Computed values

* AgMg2GaTe4 (I-42m), (102) surface: r2SCAN+rVV10 E_surf 0.45 J m⁻²
* (114) BaLaFeO4 surface (I4mm): r2SCAN meta-GGA E_surf 0.96 J m⁻²
* KV3O7 (C2/m), (001) surface: r2SCAN meta-GGA E_surf 0.41 J m⁻²
* Li2HgTl (P4/mmm), (210) surface: r2SCAN+rVV10 E_surf 0.73 J m⁻²
* (10-10) Zr6CoBi2 surface (P-62m), no spin: r2SCAN meta-GGA E_surf 1.32 J m⁻²
* (113) Pt8In2As surface (P4/mmm): r2SCAN meta-GGA E_surf 1.39 J m⁻²
* Ta3Ni7 (P-1), (001) surface, no spin: r2SCAN+rVV10 E_surf 3.10 J m⁻²
* MgHfO3 (magnesium hafnate) (R3c), (11-26) slab: r2SCAN meta-GGA E_surf 1.89 J m⁻²
* (111) ScNi surface (Pm-3m), no spin: r2SCAN meta-GGA E_surf 1.66 J m⁻²
* ZnIrF6 (R-3), (01-12) surface: r2SCAN meta-GGA E_surf 0.34 J m⁻²
* BaBiO(BO3) (Pnma), (101) slab: r2SCAN meta-GGA E_surf 0.30 J m⁻²
* (100) NdSc(PO4)2 surface (I-4m2): r2SCAN meta-GGA E_surf 0.61 J m⁻²
* RbCO2N3 (Pm), (010) surface: r2SCAN meta-GGA E_surf 0.14 J m⁻²
* Ni2GeO4 (nickel germanate) (Fd-3m), (310) slab: r2SCAN+U E_surf 1.95 J m⁻²
* CuS2 (copper disulfide) (Pa-3), (201) slab: r2SCAN meta-GGA E_surf 0.43 J m⁻²
* (011) CsAlTiO4 surface (Imm2): r2SCAN meta-GGA (remark: perhaps lowered by a distortion) E_surf 0.79 J m⁻²